Mg2AsSb3 (space group Cmc21); HSE06 hybrid DFT; onset of strong absorption (10 per μm): 1.173 eV; reflectance at 589 nm: 30.30 %; refractive index at 589 nm: 3.020; extinction coefficient at 589 nm: 1.082; refractive index at 193 nm: 1.397; extinction coefficient at 193 nm: 2.169
monoclinic Ga₆AlInAs₆Sb₂ (space group Pm, No. 6); HSE06 hybrid DFT; onset of strong absorption (10 per μm): 2.354 eV; reflectance at 589 nm: 34.84 %; refractive index at 589 nm: 3.860; extinction coefficient at 589 nm: 0.273; refractive index at 193 nm: 1.505; extinction coefficient at 193 nm: 2.812
trigonal Yb₆O₆SeS₂ (space group P-31m, No. 162); M11; onset of strong absorption (10 per μm): 9.829 eV; reflectance at 589 nm: 9.421 %; refractive index at 589 nm: 1.886; extinction coefficient at 589 nm: 0.000; refractive index at 193 nm: 2.058; extinction coefficient at 193 nm: 0.000
monoclinic Bi₄SeTe₅ (space group P2/m, No. 10); DFT-LDA; onset of strong absorption (10 per μm): 1.129 eV; reflectance at 589 nm: 69.31 %; refractive index at 589 nm: 5.430; refractive index at 193 nm: 1.629; extinction coefficient at 193 nm: 1.106
hexagonal Ca₉TeSe₂C₉ (space group P-62m, No. 189); DD-RSH-CAM; onset of strong absorption (10 per μm): 3.171 eV; reflectance at 589 nm: 17.68 %; refractive index at 589 nm: 2.451; extinction coefficient at 589 nm: 0.000; refractive index at 193 nm: 2.321; extinction coefficient at 193 nm: 1.116
Mg2AgGaS4 (space group Fmm2); GW (G0W0 from r2SCAN); onset of strong absorption (10 per μm): 4.608 eV; reflectance at 589 nm: 13.95 %; refractive index at 589 nm: 2.192; extinction coefficient at 589 nm: 0.000; refractive index at 193 nm: 2.584; extinction coefficient at 193 nm: 0.837
orthorhombic Ag₂SbAsSe₂ (space group Pmn2₁, No. 31); MN15-L; onset of strong absorption (10 per μm): 1.358 eV; reflectance at 589 nm: 32.95 %; extinction coefficient at 589 nm: 0.892; refractive index at 193 nm: 2.041; extinction coefficient at 193 nm: 1.720
ZrSe (space group I41md); mTASK; onset of strong absorption (10 per μm): 0.842 eV; reflectance at 589 nm: 45.45 %; refractive index at 589 nm: 3.250; refractive index at 193 nm: 2.348; extinction coefficient at 193 nm: 1.691
andalusite-type Al₂GeO₅; DFT (PBEsol); onset of strong absorption (10 per μm): 5.317 eV; reflectance at 589 nm: 8.060 %; refractive index at 589 nm: 1.793; extinction coefficient at 589 nm: 0.000; refractive index at 193 nm: 2.057; extinction coefficient at 193 nm: 0.366
Na3TeF (space group Pm-3m), S substituting for Te, 1 in 8; r2SCAN meta-GGA; onset of strong absorption (10 per μm): 4.071 eV; reflectance at 589 nm: 12.04 %; refractive index at 589 nm: 2.063; extinction coefficient at 589 nm: 0.000
Mg2AsP7 (space group P1); GW (G0W0 from r2SCAN); onset of strong absorption (10 per μm): 2.784 eV; reflectance at 589 nm: 29.54 %; refractive index at 589 nm: 3.376; extinction coefficient at 589 nm: 0.118; refractive index at 193 nm: 2.564; extinction coefficient at 193 nm: 2.557
Ba3AsPS8 (space group P3m1); DFT-LDA; onset of strong absorption (10 per μm): 2.947 eV; reflectance at 589 nm: 21.65 %; refractive index at 589 nm: 2.736; extinction coefficient at 589 nm: 0.102; refractive index at 193 nm: 2.086; extinction coefficient at 193 nm: 1.869
monoclinic Ra₂Na₃AgSi₂S₈ (space group P2, No. 3); HSE06 hybrid DFT (remark: doubtful: the result may have an error that comes from the set-up or the analysis); onset of strong absorption (10 per μm): 4.394 eV
rhombohedral SnGe₃O₆ (space group R3, No. 146); rev-vdW-DF2; onset of strong absorption (10 per μm): 3.256 eV; reflectance at 589 nm: 15.88 %; refractive index at 589 nm: 2.325; extinction coefficient at 589 nm: 0.000; refractive index at 193 nm: 1.996; extinction coefficient at 193 nm: 0.803
orthorhombic YGa₂AlN₄ (yttrium gallium aluminum nitride) (space group Pmm2, No. 25); N12; onset of strong absorption (10 per μm): 3.203 eV; reflectance at 589 nm: 21.97 %; refractive index at 589 nm: 2.765; extinction coefficient at 589 nm: 0.004; refractive index at 193 nm: 2.055; extinction coefficient at 193 nm: 1.769
cubic Mg₄SeO₃ (space group Pm-3m, No. 221); ωB97X; onset of strong absorption (10 per μm): 9.853 eV; reflectance at 589 nm: 6.198 %; refractive index at 589 nm: 1.663; extinction coefficient at 589 nm: 0.000; refractive index at 193 nm: 1.774; extinction coefficient at 193 nm: 0.000
Al2AsN (space group Cm); TPSS; onset of strong absorption (10 per μm): 2.665 eV; reflectance at 589 nm: 30.29 %; refractive index at 589 nm: 3.446; extinction coefficient at 589 nm: 0.092; refractive index at 193 nm: 1.948; extinction coefficient at 193 nm: 2.145
tetragonal CoC₄N₆ (cobalt(II) dicyanamide) (space group P4₂/mnm, No. 136); r2SCAN+rVV10; onset of strong absorption (10 per μm): 2.597 eV; reflectance at 589 nm: 11.37 %; refractive index at 589 nm: 2.017; extinction coefficient at 589 nm: 0.028; refractive index at 193 nm: 2.088; extinction coefficient at 193 nm: 1.483
B1 magnesium telluride; MS1; onset of strong absorption (10 per μm): 2.839 eV; reflectance at 589 nm: 27.61 %; refractive index at 589 nm: 3.215; extinction coefficient at 589 nm: 0.000; refractive index at 193 nm: 1.587; extinction coefficient at 193 nm: 2.770
triclinic Na₂Li₂SnO₄ (sodium lithium tin oxide) (space group P-1, No. 2); r2SCAN meta-GGA; onset of strong absorption (10 per μm): 4.431 eV; reflectance at 589 nm: 7.820 %; refractive index at 589 nm: 1.776; extinction coefficient at 589 nm: 0.000; refractive index at 193 nm: 1.867; extinction coefficient at 193 nm: 0.458
orthorhombic ZnTe (zinc telluride) (space group C222, No. 21); mBJ; onset of strong absorption (10 per μm): 2.719 eV; reflectance at 589 nm: 31.73 %; refractive index at 589 nm: 3.578; extinction coefficient at 589 nm: 0.068; refractive index at 193 nm: 1.339; extinction coefficient at 193 nm: 2.323; vs experiment: ZnTe (zincblende, F-43m): refractive index 2.7 (300 K)
BaSrTa2N2O4 (space group Cm); r2SCAN meta-GGA; onset of strong absorption (10 per μm): 2.301 eV; reflectance at 589 nm: 23.49 %; refractive index at 589 nm: 2.826; extinction coefficient at 589 nm: 0.371; refractive index at 193 nm: 2.073; extinction coefficient at 193 nm: 1.077
monoclinic SrCaNi₄F₁₂ (strontium calcium nickel fluoride) (space group C2/m, No. 12); DFT (PBEsol); onset of strong absorption (10 per μm): 4.987 eV; reflectance at 589 nm: 4.201 %; refractive index at 589 nm: 1.507; extinction coefficient at 589 nm: 0.086; refractive index at 193 nm: 1.598; extinction coefficient at 193 nm: 0.313
Cs2NiBrCl5 (space group I4mm); DFT (PBEsol); onset of strong absorption (10 per μm): 1.167 eV; reflectance at 589 nm: 5.681 %; refractive index at 589 nm: 1.426; refractive index at 193 nm: 2.052; extinction coefficient at 193 nm: 0.086
HfTi2GeO8 (space group Cmmm); r2SCAN meta-GGA; onset of strong absorption (10 per μm): 3.531 eV; reflectance at 589 nm: 18.12 %; refractive index at 589 nm: 2.482; extinction coefficient at 589 nm: 0.000; refractive index at 193 nm: 2.500; extinction coefficient at 193 nm: 1.054
rhombohedral Al₃Ga₃PAs₅ (space group R3, No. 146); r2SCAN meta-GGA; onset of strong absorption (10 per μm): 2.757 eV; reflectance at 589 nm: 30.71 %; refractive index at 589 nm: 3.484; extinction coefficient at 589 nm: 0.091; refractive index at 193 nm: 1.433; extinction coefficient at 193 nm: 2.853
rhombohedral Sn₂BiSbSe₆ (space group R3, No. 146); r2SCAN+rVV10; onset of strong absorption (10 per μm): 1.382 eV; reflectance at 589 nm: 41.94 %; refractive index at 589 nm: 4.280; extinction coefficient at 589 nm: 1.269; refractive index at 193 nm: 1.435; extinction coefficient at 193 nm: 1.800
Li5AgO4 (space group C2/m); N12-SX; onset of strong absorption (10 per μm): 3.881 eV; reflectance at 589 nm: 11.68 %; refractive index at 589 nm: 2.038; extinction coefficient at 589 nm: 0.000; refractive index at 193 nm: 1.275; extinction coefficient at 193 nm: 1.005
orthorhombic ZrTiO₄ (zirconium titanate) (space group Pmc2₁, No. 26); r2SCAN meta-GGA; onset of strong absorption (10 per μm): 3.716 eV; reflectance at 589 nm: 16.28 %; refractive index at 589 nm: 2.353; extinction coefficient at 589 nm: 0.000; refractive index at 193 nm: 2.448; vs experiment: ZrTiO4 (Pbcn): refractive index 2.2 (film, at 500 nm)
monoclinic CuGaBr₄ (copper gallium bromide) (space group C2, No. 5); HSE06 hybrid DFT; onset of strong absorption (10 per μm): 3.937 eV; reflectance at 589 nm: 11.70 %; refractive index at 589 nm: 2.040; extinction coefficient at 589 nm: 0.000; refractive index at 193 nm: 2.200; extinction coefficient at 193 nm: 0.735
Ag4SnSiS2Te4 (space group Cm); r2SCAN meta-GGA; onset of strong absorption (10 per μm): 0.988 eV; reflectance at 589 nm: 27.46 %; refractive index at 589 nm: 3.092; extinction coefficient at 589 nm: 0.554; refractive index at 193 nm: 1.714; extinction coefficient at 193 nm: 1.774
Hg2MgBe2Se3Te2 (space group Cm); DFT (PBEsol); onset of strong absorption (10 per μm): 2.019 eV; reflectance at 589 nm: 33.74 %; refractive index at 589 nm: 3.670; extinction coefficient at 589 nm: 0.588; refractive index at 193 nm: 1.718; extinction coefficient at 193 nm: 2.216